DFT results

Ag₂In₂GeS₆ (space group #9)
functional: DFT (r2SCAN)
ω_max: 437 1/cm
average phonon frequency ⟨ω⟩: 186 1/cm
first-moment Debye temperature: 357 K
largest gap in the phonon spectrum: 53 1/cm
zero-point energy (ZPE): 34.6 meV per atom
heat capacity per unit mass at constant volume and 298 K: 0.353 J/(g K)

Sc2MgGa2 (space group P4/mbm)
functional: DFT (r2SCAN)
ρ_a(300 K): 50 μΩ cm
resistivity parallel to c at room temperature: 30 μΩ cm

ScHfB₄ (space group #191)
functional: PBEsol + spin-orbit coupling
intraband plasma frequency Ω_p: 5.4 eV
RMS Fermi speed: 0.70 ×10⁶ m/s
logarithmic average phonon frequency ω_log: 49 meV
root-mean-square phonon energy ħω_2 weighted by electron–phonon coupling: 60 meV
electron-phonon coupling constant λ times mean square phonon energy: 880 meV²
energy below which phonons contribute 50% of the EPC constant λ: 62 meV

Ba₃Ga(BO₃)₃ (space group #148), evaluated at temperature T = 600 K
functional: DFT (r2SCAN)
a-axis phonon thermal conductivity κ_ph: 1.5 W m-1 K-1
κ_L,b: 1.5 W m-1 K-1
κ_L along c: 2.1 W m-1 K-1